Simulation summary

Calculations on Zn4SeTe3 [I-42m] with PET-MAD-S 1.6 (machine-learned potential) yield a lowest zone-center optical phonon frequency (negative if imaginary) of 63.49 1/cm.